4H-SiC (space group P63mc), F on C's site next to a vacancy of C, 4H polytype, charge +2, spin 1/2, on the quasi-cubic site of C and the quasi-cubic site of C, about C1 symmetry, nucleus: Si with 3 C at 1.87 to 1.90 Å and 1 Si at 2.65 Å, with the most spin by r2SCAN on HSE06 geometries -> spin density integrated over the atom's Voronoi cell 0.257 electrons
diamond cubic Si (space group Fd-3m), interstitial C next to interstitial N, charge 0, spin 1/2, about Cs symmetry, nucleus: Si with 1 C at 1.79 Å and 3 Si at 2.33 to 2.39 Å, 1.79 Å from the atom with the most spin by HSE06 hybrid DFT -> spin density integrated over the atom's Voronoi cell 0.014 electrons, s-projected spin magnetization within the atom's PAW sphere -0.004 electrons, p contribution to the site's PAW-sphere spin magnetisation -0.010 electrons, d-orbital spin population in the atom's PAW sphere 0.012 electrons
monoclinic HfO2, C-H pair (C_O–H_i), charge 0, spin 1/2, on the O site with 3 Hf at a mean 2.08 Å, about C1 symmetry, nucleus: Hf with 6 O at 2.03 to 2.27 Å and 1 C at 2.30 Å, 2.3 Å from the atom with the most spin by HSE06 hybrid DFT (remark: this charge is never the stable one) -> spin density integrated over the atom's Voronoi cell 0.042 electrons, s-projected spin magnetization within the atom's PAW sphere 0.002 electrons, p contribution to the site's PAW-sphere spin magnetisation 0.003 electrons, d-orbital spin population in the atom's PAW sphere 0.033 electrons